We ran r²SCAN on a Sr2ScO3F(1 0 0) slab (P4/nmm, No. 129) (6.0 Å thick film) and found that its electron affinity is 1.13 eV.
We ran r2SCAN+D3(BJ) on In substituting for Hf (site 2 of 4) in Hf4SSeTe6 (Pm) (12.5% In) and found that its theoretical gap between filled and empty levels is 0.000 eV.
We ran HISS on Mo3MnGa2C2 (P3m1) and found that its density of states within about 0.4 eV of the Fermi level is 0.367 states/eV per atom, its spin polarisation near the Fermi level is 4.83 % and its largest spin moment on one atom is 3.477 μB.
When Mg on the Mo site (MgMo) in MoB (C2/c, No. 15) (1 out of 14) is calculated with optB86b-vdW (remark: doubtful: it includes the strain energy of another functional's geometry), the substitution energy is 0.99 eV.
We ran OFR2 on P on the Te site (PTe) in Sc4As3Te (Cmmm, No. 65) (1 out of 4) and found that its density of states within about 0.4 eV of the Fermi level is 0.251 states/eV per atom.
We ran r²SCAN on a MoSn2O6(0 0 1) slab (P4_2/mnm, No. 136) (9.7 Å thick film) and found that its ionization energy is 6.24 eV.
We ran HSE12s on the (101) surface of Nb2Si (I4/mcm) (9.8 Å film) (remark: doubtful: it includes the strain energy of another functional's geometry) and found that its surface energy is 2.64 J/m2.
When a Hf2CrIn(1 1 0) slab (P4/mmm, No. 123) (4.6 Å thick film) is calculated with r²SCAN (remark: doubtful: the cells may be in different spin or electronic states, so their differences needn't come from the stated change), the work function is 4.25 eV.